DFT results

## fluorinated wurtzite ZnO(0001), with 5.6 bridging F per nm²
PBEsol ΔSCF on r2SCAN+rVV10 geometries results
remark: its lab check passed, but had no case like this; the slab has an unscreened polarization field; its calibration, in a metal, may not carry over
binding energy E$_b$ of the 2p3/2 level of interior zinc approximately 5 Å deep (with respect to the vacuum level, aligned to one measured peak): 1026.69 eV

## bare amorphous InGaZnO4, surface Zn atom (bonded to 3 O, and to Cl of the adsorbate; 1.8 Å below the adsorbate-free surface's top heavy atom) beside intact adsorbed SiH2Cl2, coverage 0.86 per nm²
r2SCAN ΔSCF on r2SCAN+rVV10 geometries results
remark: its lab check passed, but had no case like this; one small patch, and a learned potential made the glass; its calibration, in a metal, may not carry over; at best metastable, as a reacted form is lower
binding energy E$_b$ of the zinc 2p3/2 level with respect to the vacuum level of the surface without adsorbates (calibrated to one measured line): 1027.86 eV